When a two-dimensional (2D) nanosheet of Ga₃N₃H₂ is calculated with PBEsol, the directional harmonic mean hole mass ⟨1/mh*⟩⁻¹ is 1.422 m₀.

We ran PET-MAD-S 1.6 (machine-learned potential) on Cr3MoO12 [P4] (remark: doubtful: it relaxed to a cell whose proportions differ from the given one's by over 8%) and found that its average volume per atom is 13.1 A^3/atom.

We ran SevenNet-l3i5 (machine-learned potential) on Na3CaLuSe4 [P-43m] (remark: without LO-TO splitting) and found that its maximum zone-center phonon frequency (no LO-TO splitting) is 244 cm^-1.

When rhombohedral MgRuO₃ [R3̄, no. 148] is calculated with PBE, the mass density is 5.346 g/cm^3, the average nearest-neighbor distance is 2.022 Å, the unit-cell edge length a is 5.105 Å, the c lattice constant is 14.31 Å and the avg. NN distance at the Ru site (6 neighbors) is 2.024 Å.